First-principles data

Crystal  Functional  Calculated energy gap of the bottom layer [eV]  Calculated energy gap of the top layer [eV]
SnSe/GaSe heterobilayer  HSE06 with r²SCAN's spin-orbit shift  2.98  1.51